Calculated properties

crystal & space group & system & theory & remark & G0W0 ionization potential of the most stable surface [eV] & G0W0 electron affinity of the most stable surface [eV] \\
\hline
SrCa3O2(O2)2 & P4/nmm & (001) surface & band alignment in G0W0 (on r2SCAN's bands) & the crystal distorts in a learned potential & 6.67 & 0.92 \\